{"compound": "amorphous HfO2 with 6.7 OH per nm²", "system": "recoil ejection of OH from the surface, kick along the outward normal to the group OH as a whole, which has 1 O-Hf bond to the surface and whose O lies 0.54 Å below the highest atom, 1.19 nm² cell at 0 K", "method": "r2SCAN molecular dynamics", "remark": "not checked against measurements; the fragment may still share charge with the slab where its flight was stopped; a learned potential made the glass; the threshold for a recoil of one of its atoms alone could be quite different", "threshold recoil energy Eth [eV]": 6.56, "threshold recoil energy / frozen-atom removal energy": 1.11}
{"compound": "initially clean TiN(100) with 1.4 O atoms added per nm²", "system": "recoil ejection of TiO from the surface, whole TiO group kicked along the outward surface normal, 5 Ti–N bonds to the surface, group's Ti atom 1.66 Å below the topmost atom, 0.71 nm² cell, 0 K", "method": "r2SCAN molecular dynamics", "remark": "not checked against measurements; the threshold for a recoil of one of its atoms alone could be quite different", "threshold recoil energy Eth [eV]": 7.69, "threshold recoil energy / frozen-atom removal energy": 1.00}